[r2SCAN] trigonal SrBi2O6 (P-31m): E_f = -1.5 eV per atom
[vdW-DF-cx] tetragonal BiAsO4 (I41/amd): E_f = -1.4 eV per atom [observed: BiAsO4 (phase not stated): formation enthalpy -795.21 kJ/mol (298.15 K)]
[r2SCAN] orthorhombic Sc3CoC4 (Immm): E_f = -0.5 eV per atom
[r2SCAN+rVV10] monoclinic RbNaMg3Te4 (P2): E_f = -1.1 eV per atom
[r2SCAN] tetragonal CsTi2Cu2As3 (P-4m2): E_f = -0.6 eV per atom
[r2SCAN] monoclinic SrRe2O8 (P21/c): E_f = -2.2 eV per atom
[r2SCAN+rVV10] orthorhombic La2Zn5Sn (Cmcm): E_f = -0.5 eV per atom
[r2SCAN+rVV10] SrIr2Si2 (I4/mmm): E_f = -0.9 eV per atom
[r2SCAN+rVV10] tetragonal KCu2Hg4 (P4/mmm): E_f = 0.1 eV per atom
[r2SCAN] tetragonal RhAsO4 (I41md): E_f = -1.1 eV per atom
[r2SCAN+rVV10] rhombohedral PbGeTe2 (R-3m): E_f = -0.2 eV per atom
[r2SCAN] LaThPd2P2 (P-3m1): E_f = -1.4 eV per atom
[PBE] rhombohedral InPb2Te (R-3m): E_f = 0.0 eV per atom
[r2SCAN] tetragonal LiCa2AlH2 (P-4m2): E_f = -0.3 eV per atom
[vdW-DF-cx] triclinic NbSe2Cl2 (P-1): E_f = -1.0 eV per atom
[r2SCAN] cubic K2LiAlH6 (Fm-3m): E_f = -0.4 eV per atom
[r2SCAN] hexagonal KSr2Cu2 (P-6m2): E_f = 0.0 eV per atom
[r2SCAN] K2PtP2 (Cmcm): E_f = -0.7 eV per atom
[r2SCAN] rock-salt LaS: E_f = -2.4 eV per atom [observed: formation enthalpy -109 kcal/mol (298 K)]
[r2SCAN+U] monoclinic Tl2NiMnO6 (P21/m): E_f = -1.2 eV per atom
[r2SCAN] rhombohedral Cs3MgGe2Br9 (R3m): E_f = -1.4 eV per atom
[r2SCAN+rVV10] HgZnCl4 (I-4): E_f = -1.1 eV per atom
[r2SCAN] tetragonal LuRhPdGe2 (I-4m2): E_f = -0.8 eV per atom
[r2SCAN+rVV10] hexagonal CdSb2Se (P63mc): E_f = -0.3 eV per atom